DFT results

Within MACE-MPA-0 (machine-learned potential), a two-dimensional crystal of tantalum(IV) selenide (+1.5% uniaxial strain along a shortest lattice vector, other dimensions held) is found to have a lowest optical phonon frequency at Γ (imaginary shown as negative) of 126.2 cm-1.
Cu2ZnTiS4 [I-42m] was studied in vdW-DF-cx, where its lowest optical phonon frequency at Γ (imaginary shown as negative) equals 54.07 cm-1.
Within MACE-MPA-0 (machine-learned potential), Ag2GeO4Pb [Ama2, #40] is found to have a lowest optical phonon frequency at Γ (imaginary shown as negative) of -53.11 cm-1.
Within DFT (PBEsol), Sn3Sr [Pm-3m, #221] is found to have a lowest optical phonon frequency at Γ (imaginary shown as negative) of -32.88 cm-1.
Within r2SCAN+D3(BJ), ScHO2 [Cmc21] is found to have a lowest optical phonon frequency at Γ (imaginary shown as negative) of 190.3 cm-1.
Within PET-OMat-S (machine-learned potential), ordered Ge1.5Si1.5N4 [R3, #146] is found to have a lowest optical phonon frequency at Γ (imaginary shown as negative) of 168.6 cm-1.
Within DFT (PBEsol), CdHgMgS3 [P3m1, #156] is found to have a lowest optical phonon frequency at Γ (imaginary shown as negative) of 29.37 cm-1.
Within MACE-MPA-0 (machine-learned potential), C2CrMo [P4/mmm, #123] is found to have a lowest optical phonon frequency at Γ (imaginary shown as negative) of -280.4 cm-1.
Fe3Pt [P4/mmm, #123] (on the lattice of MnFe3) was studied in MACE-MPA-0 (machine-learned potential), where its lowest optical phonon frequency at Γ (imaginary shown as negative) equals 168.3 cm-1.
Within DFT (PBEsol), N2TaV [P-6m2, #187] is found to have a lowest optical phonon frequency at Γ (imaginary shown as negative) of 229.1 cm-1.
ScInN2 [P4/mmm] (+2.4% uniaxial strain along [110]) was studied in DFT (r2SCAN), where its lowest optical phonon frequency at Γ (imaginary shown as negative) equals 128.4 cm-1.
A two-dimensional crystal of CrO6W was studied in DFT (PBEsol), where its lowest optical phonon frequency at Γ (imaginary shown as negative) equals -84.64 cm-1.